At the r²SCAN level, spinel MgIn2O4 (Fd-3m) shows a highest Gamma-point phonon wavenumber of the calculated cell of 595.9 cm-1. According to r²SCAN, CsK3BeBi2 (R3m) has a highest Gamma-point phonon wavenumber of the calculated cell of 653.6 cm-1 and a formation energy referenced to the R-3m phases of Cs4BeBi2 and K4BeBi2 of 12.79 meV per atom. At the r²SCAN level, VSn3O8 (Immm) shows a highest Gamma-point phonon wavenumber of the calculated cell of 785.6 cm-1 and a max. atomic spin moment ms of 0.895 μ_B. According to GGA-PBEsol, BaCa2SrNb2O9 (P-3m1) has a highest Gamma-point phonon wavenumber of the calculated cell of 863.0 cm-1. At the HSE level, Rb2KInIBr3 (Pm) shows a highest Gamma-point phonon wavenumber of the calculated cell of 117.7 cm-1 and a formation energy referenced to the P2/m phases of Rb2KInBr4 and Rb2KInI4 of 7.322 meV per atom. According to r²SCAN, ZnGa2SeS3 (Cm) has a highest Gamma-point phonon wavenumber of the calculated cell of 352.4 cm-1 and a formation energy referenced to the I-42m phases of ZnGa2Se4 and ZnGa2S4 of 4.368 meV per atom. At the r²SCAN level, Cd2SeS (Cmmm) shows a highest Gamma-point phonon wavenumber of the calculated cell of 293.3 cm-1 and a formation energy referenced to the P42/mnm phases of CdS and CdSe of 2.545 meV per atom. At the PET-OMat-S (machine-learned potential) level, VN (I4/mmm) (with the lattice vectors of FeN) shows a highest Gamma-point phonon wavenumber of the calculated cell of 626.0 cm-1.